Simulation summary

1. clean (100) facet of the cubic polymorph of TaN (distorted structure), surface Ta atom (bonded to 5 N, and to 2 C of the adsorbate; 0.7 Å below the adsorbate-free surface's top heavy atom) beside intact adsorbed CoCp2, coverage 0.65 per nm²: r2SCAN ΔSCF on r2SCAN+rVV10 geometries (remark: its lab check passed, but had no case like this; the thin slab distorts; the surface is metastable, as it has a lower form; partly dissociated, with a bond stretched by over 18%; the slab is probably too thin, so it may be 0.4 eV off; its calibration, in a metal, may not carry over) Ta 4f7/2 core-level binding energy relative to E_F (calibrated against one experimental peak) 23.94 eV
2. bare Ta(110) surface, surface Ta atom (bonded to 10 Ta, and to Cl of the adsorbate; level with the adsorbate-free surface's top heavy atom; one of 4 alike) beside intact adsorbed MoCl5, coverage 0.81 per nm²: r2SCAN ΔSCF on r2SCAN+rVV10 geometries (remark: its lab check passed, but had no case like this; at best metastable, as a reacted form is lower) Ta 4f7/2 core-level binding energy relative to E_F (calibrated against one experimental peak) 22.03 eV, Ta 4f7/2 binding energy shift relative to the substrate peak 0.46 eV, initial-state contribution to the Ta 4f7/2 core-level shift relative to the substrate peak 0.56 eV, core-hole screening contribution to the Ta 4f7/2 BE shift relative to the substrate signal -0.10 eV